Simulation summary

LiTa6O15 in Pmc2_1 by r2SCAN (remark: with most of the surface rearranged) -> elongation of the crystal's equilibrium form 1.43, equilibrium crystal shape (ECS) flatness 1.11, proportion of the equilibrium particle surface occupied by the dominant facet type 47 %, average surface energy γ_avg of the Wulff particle 0.962 J m-2, nanoparticle formation energy (size 5 nm) -2.836 eV per atom
GdHf2N3 in P-3m1 by r2SCAN -> elongation of the crystal's equilibrium form 1, equilibrium crystal shape (ECS) flatness 1.04, proportion of the equilibrium particle surface occupied by the dominant facet type 83 %, average surface energy γ_avg of the Wulff particle 1.562 J m-2, nanoparticle formation energy (size 5 nm) -1.721 eV per atom, sphericity of the equilibrium crystal shape 0.84
BiScO4 in Cmmm by r2SCAN -> elongation of the crystal's equilibrium form 1.46, equilibrium crystal shape (ECS) flatness 1.04, proportion of the equilibrium particle surface occupied by the dominant facet type 69 %, average surface energy γ_avg of the Wulff particle 0.819 J m-2, nanoparticle formation energy (size 5 nm) -2.044 eV per atom, sphericity of the equilibrium crystal shape 0.84
Hg4TeS3 in Pmn2_1 by r2SCAN+rVV10 -> elongation of the crystal's equilibrium form 1.44, equilibrium crystal shape (ECS) flatness 1.015, proportion of the equilibrium particle surface occupied by the dominant facet type 21 %, average surface energy γ_avg of the Wulff particle 0.30 J m-2, nanoparticle formation energy (size 5 nm) -0.108 eV per atom, sphericity of the equilibrium crystal shape 0.92
Sc5Te4 in I4/m by r2SCAN+rVV10 -> elongation of the crystal's equilibrium form 1.71, equilibrium crystal shape (ECS) flatness 1, proportion of the equilibrium particle surface occupied by the dominant facet type 58 %, average surface energy γ_avg of the Wulff particle 0.621 J m-2, nanoparticle formation energy (size 5 nm) -1.014 eV per atom, sphericity of the equilibrium crystal shape 0.87
rock-salt TiC in Fm-3m by r2SCAN -> elongation of the crystal's equilibrium form 1, equilibrium crystal shape (ECS) flatness 1, proportion of the equilibrium particle surface occupied by the dominant facet type 100 %, average surface energy γ_avg of the Wulff particle 1.785 J m-2, nanoparticle formation energy (size 5 nm) -0.812 eV per atom [expt.: mean surface energy = 1.19 J/m² (polycrystal)]
Ca2Co12P7 in P-6 by r2SCAN -> elongation of the crystal's equilibrium form 1.05, equilibrium crystal shape (ECS) flatness 1, average surface energy γ_avg of the Wulff particle 1.69 J m-2, nanoparticle formation energy (size 5 nm) -0.471 eV per atom, sphericity of the equilibrium crystal shape 0.95
NbIn in I4/mmm by r2SCAN+rVV10 -> elongation of the crystal's equilibrium form 1.18, equilibrium crystal shape (ECS) flatness 1, proportion of the equilibrium particle surface occupied by the dominant facet type 20 %, average surface energy γ_avg of the Wulff particle 1.599 J m-2, nanoparticle formation energy (size 5 nm) 0.210 eV per atom, sphericity of the equilibrium crystal shape 0.96
Hg3CdTe4 in P-43m by r2SCAN+rVV10 -> elongation of the crystal's equilibrium form 1, equilibrium crystal shape (ECS) flatness 1, average surface energy γ_avg of the Wulff particle 0.25 J m-2, nanoparticle formation energy (size 5 nm) -0.178 eV per atom
Sc2Ru3Si4 in C2/c by r2SCAN -> elongation of the crystal's equilibrium form 1.03, equilibrium crystal shape (ECS) flatness 1.06, proportion of the equilibrium particle surface occupied by the dominant facet type 12.5 %, average surface energy γ_avg of the Wulff particle 2.03 J m-2, nanoparticle formation energy (size 5 nm) -0.700 eV per atom, sphericity of the equilibrium crystal shape 0.97
LiCoAs in P4/nmm by r2SCAN+rVV10 -> elongation of the crystal's equilibrium form 1, equilibrium crystal shape (ECS) flatness 2.12, proportion of the equilibrium particle surface occupied by the dominant facet type 42 %, average surface energy γ_avg of the Wulff particle 0.988 J m-2, nanoparticle formation energy (size 5 nm) -0.336 eV per atom, sphericity of the equilibrium crystal shape 0.86
Sc10Ga3Sb3 in P-62m by r2SCAN -> elongation of the crystal's equilibrium form 1, equilibrium crystal shape (ECS) flatness 1.22, proportion of the equilibrium particle surface occupied by the dominant facet type 31 %, average surface energy γ_avg of the Wulff particle 1.24 J m-2, nanoparticle formation energy (size 5 nm) -0.595 eV per atom, sphericity of the equilibrium crystal shape 0.96
ZnIn2SnP4 in I-42m by r2SCAN -> elongation of the crystal's equilibrium form 1.05, equilibrium crystal shape (ECS) flatness 1, proportion of the equilibrium particle surface occupied by the dominant facet type 47 %, average surface energy γ_avg of the Wulff particle 0.79 J m-2, nanoparticle formation energy (size 5 nm) -0.164 eV per atom, sphericity of the equilibrium crystal shape 0.94
LiTaSiO5 in P21/c by r2SCAN (remark: with most of the surface rearranged) -> elongation of the crystal's equilibrium form 1.01, equilibrium crystal shape (ECS) flatness 1.05, proportion of the equilibrium particle surface occupied by the dominant facet type 34 %, average surface energy γ_avg of the Wulff particle 1.17 J m-2, nanoparticle formation energy (size 5 nm) -2.871 eV per atom, sphericity of the equilibrium crystal shape 0.91
KRh2Sn in P6_3/mmc by r2SCAN -> elongation of the crystal's equilibrium form 1, equilibrium crystal shape (ECS) flatness 2.09, proportion of the equilibrium particle surface occupied by the dominant facet type 39 %, average surface energy γ_avg of the Wulff particle 0.73 J m-2, nanoparticle formation energy (size 5 nm) 0.117 eV per atom, sphericity of the equilibrium crystal shape 0.86
wurtzite TlAs by r2SCAN+rVV10 (remark: with most of the surface rearranged) -> elongation of the crystal's equilibrium form 1.27, equilibrium crystal shape (ECS) flatness 1, proportion of the equilibrium particle surface occupied by the dominant facet type 37 %, average surface energy γ_avg of the Wulff particle 0.474 J m-2, nanoparticle formation energy (size 5 nm) 0.213 eV per atom, sphericity of the equilibrium crystal shape 0.96